Simulation summary

Calculations on Mo4IrPt2Ag (Pmm2) (+1.5% biaxial strain in the (001) plane) with GGA-PBEsol yield a calculated band gap of 0.00 eV.

Calculations on NiPtGeSi (Pmn2$_1$, No. 31) with GGA-PBE yield an energy of formation of -0.48 eV per atom.